Crystal & System & Functional & Remark & Result \\
\hline
InGaZnO$_4$ in the amorphous state & O atom (neighbours Zn at 1.89 Å (which has 4 O), Zn at 2.03 Å (4 O), Zn at 2.04 Å (3 O), In at 2.45 Å (6 O); 2.59 Å from the defect) at an O vacancy (charge 0; the missing O was bonded to 1 In and 3 Zn; nearest metals Zn at 1.6 Å, Zn at 1.8 Å, In at 1.9 Å, Zn at 2.5 Å and Ga at 3.3 Å) & LAK ΔSCF on r²SCAN geometries & not checked against measurements; a learned potential made the glass & O 1s chemical shift in binding energy, referenced to the average of all O sites in the defect-free film -0.52 eV \\
dried amorphous SiO2, with strained, exposed Si and 1.4 free OH per nm² & O atom (bonded to C and Si, and to Si of the surface; O-C 1.44 Å, O-Si 1.92 Å, O-surface Si 1.75 Å) of intact adsorbed Si(nPr)(OMe)3, coverage 0.69 per nm² & PBEsol ΔSCF on r²SCAN+rVV10 geometries & not checked against measurements; one small patch, and a learned potential made the glass; the surface is metastable, as it has a lower form & core-level O 1s binding-energy shift (relative to O bonded to C and Si in gaseous Si(nPr)(OMe)3) 1.54 eV \\